monoclinic Cs3Mo2O8H in C2/m, No. 12 was studied in r2SCAN meta-GGA, where its calculated band gap equals 4.7 eV. Within r2SCAN meta-GGA, tetragonal Y2ScAu2 in P4/mbm, No. 127 is found to have a calculated band gap of 0.0 eV. Within HSE06 hybrid DFT, ZnCr2Te4 in Fd-3m is found to have a calculated band gap of 0.2 eV. FrBiMgTe3 in P21/m was studied in r2SCAN+rVV10, where its calculated band gap equals 1.7 eV. Within HSE06 hybrid DFT, triclinic RbSn2MoF8 in P-1, No. 2 is found to have a calculated band gap of 3.7 eV. Within r2SCAN+U, K3SrNp2O9 in P3m1 is found to have a calculated band gap of 1.5 eV. Within HSE06 hybrid DFT, monoclinic SeI3 in C2/m, No. 12 is found to have a calculated band gap of 1.7 eV. TiZn12 in I4/mmm was studied in r2SCAN meta-GGA, where its calculated band gap equals 0.0 eV. Cd2Zn2TeSe3 in C2 was studied in GW (G0W0@r2SCAN), where its calculated band gap equals 2.0 eV. monoclinic VP4O12 in C2/c, No. 15 was studied in HSE06 hybrid DFT, where its calculated band gap equals 2.8 eV. Within HSE06 hybrid DFT, Ba3YTi2O9 in P-3m1 is found to have a calculated band gap of 0.0 eV. Within HSE06 hybrid DFT, monoclinic Pr3Si2S8I in C2/c, No. 15 (remark: 4f levels left out) is found to have a calculated band gap of 3.5 eV. PtAuTe3 in P21/m was studied in HSE06 hybrid DFT, where its calculated band gap equals 0.0 eV. Within HSE06 hybrid DFT, cubic Ba2AmSnO6 in Fm-3m, No. 225 is found to have a calculated band gap of 2.4 eV. Within HSE06 hybrid DFT, orthorhombic LiDyO2 in Pnma, No. 62 (remark: 4f levels left out) is found to have a calculated band gap of 6.3 eV. Within HSE06 hybrid DFT, orthorhombic MoRuSi in Pnma, No. 62 is found to have a calculated band gap of 0.0 eV.